Simulation summary

Crystal	System	Theory	Remark	Result
am-InGaZnO4	O atom (neighbours Zn at 1.87 Å (which has 4 O), Zn at 1.87 Å (3 O), In at 2.05 Å (5 O); 2.54 Å from the defect) at an O vacancy (charge +2; the missing O was bonded to 1 In, 1 Ga and 1 Zn; nearest metals In at 2.1 Å, Zn at 2.2 Å, Ga at 2.4 Å, Zn at 2.9 Å and Zn at 3.0 Å), 1 eV broadening, energy scale calibrated to ZnO's measured peak	r2SCAN with a full core hole	not checked against measurements; a learned potential made the glass	O K-edge XANES peak height (absolute cross section, peak 1 of 3) 0.95 Mb; σ_peak (O K-edge, 2nd of 3 peaks) 0.53 Mb; photoabsorption cross-section σ at the 3rd of 3 O K-edge peaks 0.44 Mb
indium zinc oxide (amorphous, 1 In per 1 Zn)	O atom (neighbours Zn at 1.94 Å (which has 4 O), In at 2.13 Å (6 O), In at 2.14 Å (6 O), Zn at 2.18 Å (5 O)), defect-free, quenched sample 2, 1 eV broadening, energy scale calibrated to ZnO's measured peak	r2SCAN with half a core hole	not checked against measurements; a learned potential made the glass	O K-edge XANES peak height (absolute cross section, peak 1 of 2) 0.90 Mb; σ_peak (O K-edge, 2nd of 2 peaks) 1.18 Mb
a-In–Ga–Zn–O with cation ratio In:Ga:Zn = 2:1:2	O atom (neighbours In at 2.11 Å (which has 5 O), In at 2.18 Å (6 O), In at 2.18 Å (6 O), In at 2.46 Å (6 O)), defect-free, quenched sample 2, 1 eV broadening, energy scale calibrated to ZnO's measured peak	LAK with a full core hole on r2SCAN geometries	not checked against measurements; a learned potential made the glass	O K-edge XANES peak height (absolute cross section, peak 1 of 3) 1.25 Mb; σ_peak (O K-edge, 2nd of 3 peaks) 0.78 Mb; photoabsorption cross-section σ at the 3rd of 3 O K-edge peaks 0.57 Mb
indium gallium oxide (amorphous, 1 In per 1 Ga)	O atom (of a hydroxyl; neighbours Ga at 1.95 Å (which has 5 O), In at 2.09 Å (6 O), In at 2.49 Å (6 O); H at 0.971 Å; 0.97 Å from the defect) at interstitial H (charge +1; as a hydroxyl; nearest metals Ga at 2.5 Å, Ga at 2.6 Å, In at 2.7 Å, In at 3.0 Å and In at 3.0 Å), 1 eV broadening, energy scale calibrated to ZnO's measured peak	LAK with a full core hole on r2SCAN geometries	not checked against measurements; a learned potential made the glass	O K-edge XANES peak height (absolute cross section, peak 1 of 3) 1.56 Mb; σ_peak (O K-edge, 2nd of 3 peaks) 0.74 Mb; photoabsorption cross-section σ at the 3rd of 3 O K-edge peaks 0.68 Mb
a-In–Ga–Zn–O with cation ratio In:Ga:Zn = 5:1:6	O atom (neighbours Zn at 2.02 Å (which has 4 O), In at 2.14 Å (5 O), Zn at 2.24 Å (5 O), In at 2.36 Å (6 O)), defect-free, quenched sample 4, 1 eV broadening, energy scale calibrated to ZnO's measured peak	r2SCAN with a full core hole	not checked against measurements; a learned potential made the glass	O K-edge XANES peak height (absolute cross section, peak 1 of 2) 0.86 Mb; σ_peak (O K-edge, 2nd of 2 peaks) 0.90 Mb